Formula	Space group	Method	Computed E_gap [eV]
Cu1 Ni1 Sc1 Sn1	F-43m	LAK	0.0